{"compound": "Nb₃VAu₃ intermetallic", "space_group": "P6̄m2", "method": "DFT-PBEsol", "remark": "not the ground state", "electronic density of states near the Fermi level (within about 0.4 eV) [states/eV per atom]": 1.038, "spin polarisation near the Fermi level [%]": 6.41, "largest on-site spin moment [Bohr magnetons]": 1.333}